Computed values

When indium-site gallium (GaIn) in PdNi4In in #216 (1/4 substitution) is calculated with r2SCAN, the lattice constant a is 6.682 angstrom, the mean distance between the dopant and its 16 nearest neighbours is 2.772 angstrom and the atomic volume change ΔΩ/Ω_0 is -1.431 %.
When CsNa2CuO2 in I4/mmm is calculated with r2SCAN, the lattice constant a is 4.607 angstrom and the c lattice constant is 9.975 angstrom.
When MgSn3Zn2O6 in #8 is calculated with r²SCAN+D3(BJ), the lattice constant a is 13.99 angstrom, the b lattice parameter is 5.362 angstrom and the c lattice constant is 5.208 angstrom.
We ran r2SCAN on NiHfP2 in #129 and found that its lattice constant a is 3.580 angstrom and its c lattice constant is 8.827 angstrom.
When Ca substituting for Sr (site 1 of 2) in Sr8AsP5 in I-4 (12.5% Ca) is calculated with r2SCAN, the lattice constant a is 9.244 angstrom, the c lattice constant is 9.212 angstrom, the mean distance between the dopant and its 9 nearest neighbours is 3.311 angstrom and the atomic volume change ΔΩ/Ω_0 is -1.983 %.
When Bi4S3Se3 in Pmc21 is calculated with PBEsol, the lattice constant a is 4.043 angstrom, the b lattice parameter is 11.18 angstrom, the c lattice constant is 11.38 angstrom, the calculated density is 7.545 g/cm^3, the mean NN distance is 2.740 angstrom and the shortest interatomic distance d_min is 2.706 angstrom.
When MgZnSSe in Cm is calculated with r2SCAN, the lattice constant a is 14.82 angstrom, the b lattice parameter is 4.010 angstrom and the c lattice constant is 6.933 angstrom.
We ran r2SCAN on Fe2Pt in #227 and found that its lattice constant a is 6.777 angstrom.
When Al-site Bi in double perovskite AlO6Sr2Ta in Fm-3m (1 in 4) is calculated with r2SCAN, the lattice constant a is 7.945 angstrom, the mean distance between the dopant and its 6 nearest neighbours is 2.214 angstrom and the atomic volume change ΔΩ/Ω_0 is 5.914 %.
We ran r2SCAN on LaAg2Al2 in #67 and found that its lattice constant a is 6.292 angstrom, its b lattice parameter is 6.329 angstrom and its c lattice constant is 10.72 angstrom.
When Au2Ga2Sn in P63/mmc is calculated with r2SCAN, the lattice constant a is 4.280 angstrom, the c lattice constant is 12.85 angstrom, the calculated density is 10.62 g/cm^3, the mean NN distance is 2.650 angstrom and the shortest interatomic distance d_min is 2.596 angstrom.
We ran r2SCAN on Hf6In5Sb in #65 and found that its lattice constant a is 4.396 angstrom, its b lattice parameter is 13.39 angstrom, its c lattice constant is 8.749 angstrom, its calculated density is 11.39 g/cm^3, its mean NN distance is 3.062 angstrom and its shortest interatomic distance d_min is 3.000 angstrom.
When AuAs2F12 in #2 is calculated with r²SCAN+D3(BJ), the lattice constant a is 5.185 angstrom, the b lattice parameter is 5.201 angstrom and the c lattice constant is 8.370 angstrom.
When silver-site zinc (ZnAg) (site 1 of 2) in Ag2CuAsS4 in #82 (1/10 substitution) is calculated with r2SCAN, the lattice constant a is 5.668 angstrom, the c lattice constant is 10.41 angstrom, the mean distance between the dopant and its 4 nearest neighbours is 2.364 angstrom and the atomic volume change ΔΩ/Ω_0 is -0.298 %.
When platinum-site palladium (PdPt) in CoPtCu2 in #99 (1/8 substitution) is calculated with r2SCAN, the lattice constant a is 2.672 angstrom, the c lattice constant is 6.965 angstrom, the mean distance between the dopant and its 12 nearest neighbours is 2.645 angstrom and the atomic volume change ΔΩ/Ω_0 is -0.098 %.
When Cd substituting for Ag (site 3 of 3) in Ag2Cu in C2/m (1 in 24) is calculated with r2SCAN, the lattice constant a is 4.094 angstrom, the b lattice parameter is 4.105 angstrom, the c lattice constant is 16.64 angstrom, the mean distance between the dopant and its 12 nearest neighbours is 2.918 angstrom and the atomic volume change ΔΩ/Ω_0 is 0.409 %.
We ran r2SCAN on gold-site nickel (Ni_Au) (next to 5 Au, 4 Sc and 1 V) in ScVAu4 in #123 (1/16 substitution) and found that its lattice constant a is 3.458 angstrom, its c lattice constant is 8.598 angstrom, its mean distance between the dopant and its 10 nearest neighbours is 2.784 angstrom and its atomic volume change ΔΩ/Ω_0 is -1.792 %.
We ran r2SCAN on TaSe4 in #124 and found that its lattice constant a is 5.968 angstrom, its c lattice constant is 6.432 angstrom, its calculated density is 7.202 g/cm^3, its mean NN distance is 2.574 angstrom and its shortest interatomic distance d_min is 2.548 angstrom.
When Ta3WS7Se in #8 is calculated with r²SCAN+rVV10, the lattice constant a is 5.722 angstrom, the b lattice parameter is 3.304 angstrom and the c lattice constant is 24.77 angstrom.
When Pd2Te3 in #167 is calculated with PBEsol, the lattice constant a is 7.126 angstrom, the c lattice constant is 16.15 angstrom, the calculated density is 8.355 g/cm^3, the mean NN distance is 2.694 angstrom and the shortest interatomic distance d_min is 2.694 angstrom.
When PtNi2Cu3 in #166 is calculated with r2SCAN, the lattice constant a is 5.116 angstrom, the c lattice constant is 18.91 angstrom, the calculated density is 11.70 g/cm^3, the mean NN distance is 2.534 angstrom and the shortest interatomic distance d_min is 2.532 angstrom.
We ran r2SCAN on MgH4O2At2 in #12 and found that its lattice constant a is 8.669 angstrom, its b lattice parameter is 9.365 angstrom and its c lattice constant is 4.362 angstrom.
We ran r2SCAN on CsF2 in #139 and found that its lattice constant a is 4.178 angstrom, its c lattice constant is 7.270 angstrom, its calculated density is 4.474 g/cm^3, its mean NN distance is 2.231 angstrom and its mean nearest-neighbour (NN) distance of cesium for a coordination number of 2 is 2.615 angstrom.
When Ga4NPAs2 in P-4m2 is calculated with r2SCAN, the lattice constant a is 3.779 angstrom and the c lattice constant is 10.54 angstrom.